Computed values

compound & symmetry & functional & ε_s \\
\hline
Ba2Bi2O2Te3 & C2/m & r2SCAN and r2SCAN+rVV10 & 36.8 \\
Sm(SO4)(OH) & P21/c & r2SCAN meta-GGA & 9.3 \\
Fe2AsP3 & Pm & r2SCAN meta-GGA & 31.9 \\
Zn2MnSbO6 & P1 & r2SCAN+U and HSE06 & 15.2 \\